[GGA-PBE] RhAsO (#31): atomic volume = 14 Å3/atom
[GGA-PBE] La2ZnSb4 (#115): atomic volume = 29 Å3/atom
[rev-vdW-DF2] PbSnSeS (#129): atomic volume = 27 Å3/atom
[r²SCAN] Y2AlSi3 (#44): atomic volume = 20 Å3/atom
[r²SCAN] AcB2C2 (I4/mcm): atomic volume = 12 Å3/atom
[GGA-PBEsol] CaCu3Zn2 (#65): atomic volume = 15 Å3/atom
[r²SCAN] Sn2WO5 (#19), nonmagnetic calculation: atomic volume = 15 Å3/atom
[r²SCAN] YGaGeO5 (Pbam): atomic volume = 11 Å3/atom